1. clean Ru(0001), surface Ru atom (bonded to 9 Ru, and to Si of the adsorbate; level with the adsorbate-free surface's top heavy atom; one of 3 alike) beside reacted SiBr4 (split into BrSi (on Ru) and 3 × Br (on Ru)), adsorbed at an areal density of 0.99/nm²: r2SCAN on r2SCAN+rVV10 geometries (remark: other products may be lower) Bader charge on Ru in the ground state -0.21 e, final-state partial charge on Ru from Bader analysis, including the charge of the core hole -0.49 e, range of initial-state Ru 3d5/2 core-level shifts among like atoms (max − min) 0.13 eV
2. RuAl(110) (clean surface), surface Ru atom (bonded to H, 6 Al and 4 Ru, and to C and N of the adsorbate; 0.2 Å above the adsorbate-free surface's top heavy atom) beside reacted Ta(NMe2)5 (split into C8H24N4Ta (on Al and Ru), C2H5N (on Al and Ru) and H (on Ru)), adsorbed at an areal density of 1.00/nm²: r2SCAN on r2SCAN+rVV10 geometries (remark: other products may be lower) Bader charge on Ru in the ground state -1.01 e, final-state partial charge on Ru from Bader analysis, including the charge of the core hole -1.05 e